DFT results

compound & symmetry & system & method & surface energy σ [J/m^2] \\
\hline
alpha-tin monosulfide & - & (100) surface & r²SCAN+rVV10 & 0.27 \\
InPtLi₂ & F4̄3m, #216 & (331) surface & r²SCAN+rVV10 & 1.09 \\
CuTaS3 & Pnma & (102) surface & r²SCAN & 0.29 \\
Ru₁₃Mn₃ & Amm2, #38 & (211) surface & r²SCAN & 2.72 \\
InCu₄Lu & F4̄3m, #216 & (100) surface & r²SCAN & 1.66 \\
HfGe & Pnma, #62 & (001) surface & r²SCAN & 1.34 \\
ZnNbTi₂ & I4/mmm, #139 & (100) surface & r²SCAN+rVV10 & 2.23 \\
AuTa₂ & P4₂/mnm, #136 & (201) surface & r²SCAN & 2.56 \\
Sc2Pd3Ga & P-3m1 & (10-10) surface & r²SCAN & 1.44 \\
Hg2SnSiAs4 & I-4 & (100) surface & r²SCAN+rVV10 & 0.72 \\
GaMgF₅ & P1, #1 & (001) surface & r²SCAN & 0.58 \\
IrZr₂ & I4/mcm, #140 & (312) surface & r²SCAN & 1.94 \\